Simulation summary

Within r²SCAN, Ca3IrGa3 (space group C2/m) is found to have a N(EF) of 0.63 per eV per atom.
Within r²SCAN, IrCu5Zn6 (space group Cmmm, no. 65) is found to have an enthalpy of formation of -0.13 eV/atom.
NaLiTcF6 (space group P-31c, no. 163) was studied in r²SCAN, where its average volume per atom equals 12.6 A^3/atom.
Within r²SCAN+U+rVV10, K2Cu2MnCl6 (space group C2/m) is found to have a me* of 0.52 m_e.
SrCuMg30O32 (space group P4/mmm) was studied in r²SCAN+U, where its net magnetization equals 0.019 T.
Within r²SCAN+U, Ba2NiTeO6 (space group Fm-3m, no. 225) is found to have a me* of 0.31 m_e.
Within r²SCAN, LaPtGe (space group I4_1md, no. 109) is found to have an interband contribution to ε2 at 3 eV of 12 and an interband contribution to ε2 at 5 eV of 9.3.
Cs2PaNp3O12 (space group P-1, no. 2) was studied in r²SCAN, where its electron density-of-states effective mass equals 7.3 m_e, its electron effective density of states (Nc) at 300 K equals 4.9e+20 cm^-3, its gap to the next-higher conduction band in the same spin channel equals 0.06 eV, its separation between Ec↑ and Ec↓ equals 0.04 eV, its hole effective mass equals 18 m_e and its mdh* equals 9.2 m_e.
stannite Cu2CoSiS4 was studied in r²SCAN, where its avg. Bader vol. (Cu) equals 13.3 Å^3, its avg. Bader vol. (Co) equals 13.0 Å^3, its avg. Bader vol. (Si) equals 6.3 Å^3 and its avg. Bader vol. (S) equals 23.7 Å^3.
Within r²SCAN+U, AcCr3(BO3)4 (space group R32) is found to have an EFG Vzz (Cr) of 1.40 ×10²¹ V/m², an electric field gradient asymmetry η at the chromium nucleus of 0.23, a modulus of the chromium nuclear quadrupole coupling e²Qq/h of 5.09 MHz, a highest pure quadrupole resonance frequency of chromium of 2.57 MHz, an EFG Vzz (Ac) of -14.7 ×10²¹ V/m² and an electric field gradient asymmetry η at the actinium nucleus of 0.00.
Within r²SCAN, Hf6NbBi2 (space group P-62m) is found to have an EFG Vzz (Nb) of 5.19 ×10²¹ V/m², an electric field gradient asymmetry η at the niobium nucleus of 0.00, a modulus of the niobium nuclear quadrupole coupling e²Qq/h of 40.2 MHz, a highest pure quadrupole resonance frequency of niobium of 6.70 MHz, an EFG Vzz (Bi) of -1.60 ×10²¹ V/m² and an electric field gradient asymmetry η at the bismuth nucleus of 0.00.
TaNb6W5 (space group Immm, no. 71) was studied in r²SCAN, where its number of electrons in occupied 5d states per Ta atom equals 3.9, its occupied Ta 5d band center relative to the Fermi level equals -1.78 eV, its number of electrons in occupied 4d states per Nb atom equals 4.3, its occupied Nb 4d band center relative to the Fermi level equals -2.05 eV, its number of electrons in occupied 5d states per W atom equals 4.9 and its occupied W 5d band center relative to the Fermi level equals -1.97 eV.
NaCrSnSe4 (space group Pm, no. 6) was studied in r²SCAN+rVV10, where its theoretical direct gap Eg^dir equals 1.04 eV and its theoretical band gap in the presence of spin-orbit coupling equals 0.63 eV.
Within r²SCAN, TiPdPtCu (space group I-4m2, no. 119) is found to have an interband contribution to ε2 at 3 eV of 22 and an interband contribution to ε2 at 5 eV of 6.4.
Zr4C3Sb (space group P63/mmc) was studied in r²SCAN, where its Drude plasma frequency equals 4.14 eV, its vF,rms equals 6.76 ×10⁵ m/s, its product of resistivity and mean free path equals 20.6 ×10⁻¹⁶ Ω m², its minimum plasma energy ħω_p equals 2.75 eV, its ħω_p (max) equals 4.68 eV and its product of bulk resistivity and mean free path (ρ0λ) along the optimal axis equals 16.6 ×10⁻¹⁶ Ω m².
NpPtGa5 (space group P4/mmm) was studied in r²SCAN, where its number of electrons in occupied 4s states per Ga atom equals 1.0, its occupied Ga 4s band center relative to the Fermi level equals -6.55 eV, its number of electrons in occupied 4p states per Ga atom equals 1.9 and its occupied Ga 4p band center relative to the Fermi level equals -3.69 eV.